Simulation summary

Formula, Symmetry, Case, Theory, Mean distance to the nearest neighbour [Å], Mean distance from the Ag site to its 12 nearest neighbours [Å]
Ag4Mo, "I4/m, no. 87", at the lattice parameters of MoPd4, r2SCAN, 2.733, 2.761